formula	symmetry	case	functional	result
Rh2HfSn	I4/mmm	(101) surface	r2SCAN meta-GGA	vacuum work function 4.75 eV
In3Al7Sb10	C222	(150) surface	r²SCAN+rVV10	surface energy γ 0.70 J/m^2
CaLaMgO6Ta	Pc, monoclinic	-	HSE06 hybrid DFT	E_form -3.22 eV/atom
N5Nb4	I4/m, tetragonal	-	DFT (PBEsol)	E_form -1.22 eV/atom